Simulation summary

According to HSE06, monoclinic Ga$_{2}$AlNP$_{2}$ [Cm, no. 8] has a theoretical widest gap near the Fermi level of 0.738 eV and a theoretical gap between filled and empty levels of 0.738 eV. According to mTASK, monoclinic CrPS$_{3}$Te [C2/m, no. 12] has a theoretical band gap of 1.20 eV. At the vdW-DF level, the (110) surface plane of tetragonal MgLaSi$_{2}$ [I4$_{1}$/amd, no. 141] (6.0 Å thin film) shows a density of states within about 0.2 eV of the Fermi level of 0.513 states/eV per atom. According to r2SCAN, the point defect v$_\text{Se}^{0}$ in tetragonal ordered HgS$_{0.25}$Se$_{0.5}$Te$_{0.25}$ [I$\bar{4}$2m, no. 121] (supercell of 32 atoms) has a mean outward shift of the defect site's first shell of neighbours of -0.100 Å and a largest shift of a host atom of 1.208 Å. According to r²SCAN+D3(BJ), the point defect Si$_\text{C}$ in trigonal Nb$_{2}$CSSe [P3m1, no. 156] (1 of 7 replaced) has a lattice constant a of 3.341 Å, a lattice constant c of 8.805 Å, a mean distance from the doped site to its 6 nearest neighbours of 2.465 Å and a change in volume per atom of 3.049 %. At the HSE06 level, trigonal Ca$_{2}$PbBr$_{6}$ [P$\bar{3}$1m, no. 162] shows a theoretical band gap of 4.54 eV. At the HSE06 level, a germanium-for-gold substitution (site 1 of 2) in potassium gold chloride KAuCl₄ [P2₁/c] (site fraction 1/4) shows a theoretical widest gap near the Fermi level of 2.005 eV, a theoretical gap between filled and empty levels of 1.657 eV, a net spin moment of the cell of 1 μB and a largest spin moment on one atom of 0.461 μB. At the r²SCAN+rVV10 level, the (101) surface plane of tetragonal Mn$_{4}$FeNi$_{5}$ [P4/mmm, no. 123] (10.7 Å thin film) shows a theoretical band gap of 0.00 eV. At the PBEsol level, the point defect Sn$_\text{Pd}^{0}$ in tetragonal SrPdSn$_{3}$ [I4mm, no. 107] (vs. pure elements, 25 atoms/cell) shows a formation energy of 2.46 eV. According to PBEsol, the (100) surface plane of tetragonal ordered In$_{0.2}$Al$_{0.8}$P$_{0.2}$Sb$_{0.8}$ [I$\bar{4}$, no. 82] (14.4 Å thin film) has a surface energy of 0.90 J/m². According to PBEsol, a (100)-oriented slab of Ti$_{6}$RuFe (approximately 11 Å in thickness, {110}-oriented in the parent tetragonal frame, cobalt in place of the outermost iron) has a work function of 4.18 eV. According to PBEsol, the (010) surface plane of monoclinic Cs$_{2}$TeO$_{2}$F$_{4}$ [C2/m, no. 12] (6.3 Å thin film) has a surface energy of 0.20 J/m². According to r2SCAN, tetragonal CoInSn [P4/mbm, no. 127] has a lattice constant a of 6.306 Å, a lattice constant c of 5.567 Å, a density of 8.775 g/cm³, a mean distance to the nearest neighbour of 2.676 Å and a mean distance from In to its 4 nearest neighbours of 2.679 Å. At the OFR2 level, the point defect Ta$_\text{Nb}$ in orthorhombic Hf$_{2}$ZrNbN$_{4}$ [Pmm2, no. 25] (1 of 4 replaced) shows a density of states within about 0.4 eV of the Fermi level of 0.329 states/eV per atom. According to r2SCAN, the (100) surface plane of tetragonal ZnAl [P4/nmm, no. 129] (7.0 Å thin film) has a work function of 3.97 eV. At the EV93 level, a two-dimensional crystal of trigonal HfSnPtS$_{6}$ [P312, no. 149] (thickness 1 layer) shows an ionization energy of 6.32 eV. At the MACE-MPA-0+D3(BJ) (machine-learned potential) level, the (110) surface plane of cubic MgTiIrGa [F$\bar{4}$3m, no. 216] (6.6 Å thin film) shows a surface energy of 2.04 J/m². At the r²SCAN+rVV10 level, the point defect Cl$_\text{O}$ (4-fold site) in trigonal BaTiAs$_{2}$O$_{8}$ [P$\bar{3}$, no. 147] (1 of 24 replaced) shows a substitution energy of 2.16 eV. At the PBEsol level, tetragonal Zr$_{4}$ZnSb [P4/mcc, no. 124] shows a volume of 20.8 Å³ per atom. According to BEEF-vdW, the (110) surface plane of tetragonal Ca$_{3}$CuN$_{2}$O [P4/mmm, no. 123] (4.9 Å thin film) (remark: doubtful: it includes the strain energy of another functional's geometry) has a surface energy of 0.66 J/m². According to optPBE-vdW, the (10$\bar{1}$0) surface plane of hexagonal TiCu$_{2}$Al [P6$_{3}$/mmc, no. 194] (7.1 Å thin film) has a density of states within about 0.2 eV of the Fermi level of 0.855 states/eV per atom. According to LDA, a two-dimensional crystal of monoclinic ZrSn$_{2}$S$_{4}$Se$_{2}$ [C2/m, no. 12] (thickness 1 layer) has an electron affinity of 5.87 eV. At the vdW-DF2 level, the (311) surface plane of α-Ta (4.5 Å thin film) (remark: doubtful: it includes the strain energy of another functional's geometry) shows a surface energy of 2.33 J/m². Experiment gives Ta (bcc, Im-3m) a mean surface energy of 2.8 J/m². At the WC level, the (11-20) surface of WC-type HfS [P-6m2] (11.7 Å film) shows a work function of 3.73 eV.